First-principles data

Compound; Case; Method; Remark; Kinetic energy left in the outward centre-of-mass motion of SO3 once free of the surface, estimated for a recoil of 2.898 eV [eV]; Kinetic energy left in the outward centre-of-mass motion of SO3 once free of the surface, estimated for a recoil of 4.094 eV [eV]; Kinetic energy left in the outward centre-of-mass motion of SO3 once free of the surface, estimated for a recoil of 6.824 eV [eV]
O-dosed single-layer MoS2, 11.5 O per nm²; recoil ejection of SO2 from the surface, kick along the outward normal to the group SO2 as a whole, which has 2 S-O bonds to the surface and whose S lies 3.55 Å below the highest atom, 1.40 nm² cell at 0 K; r²SCAN molecular dynamics; not checked against measurements; 0.18; 1.24; 3.75